Simulation summary

Q: What does PBEsol give for GeMg3Se4 (I-42m) (at the lattice parameters of Mg3SnSe4)?
A: The calculated E_gap is 1.24 eV.

Task: estimate the PBEsol result for NaLiPbGeS4 (I-4) (remark: doubtful: the cell and its end members may not have kept one structure).
Answer: mixing energy relative to Li2PbGeS4 and Na2PbGeS4 in the I-42m structure -1.773 meV per atom

Q: What does HSE06 give for CaPb3Se4 (Cmmm)?
A: The calculated min. direct gap is 1.050 eV.

Q: What does HSE12 give for HfPdZn2 (F-43m)?
A: The density of states within about 0.2 eV of the Fermi energy is 0.270 states/eV per atom, the mean Fermi speed is 6.658 10⁵ m/s, the G_Hill is 33.88 GPa, the Young's modulus (Voigt–Reuss–Hill average) is 93.71 GPa, the elastic modulus C11 is 149.3 GPa and the elastic modulus C12 is 125.4 GPa.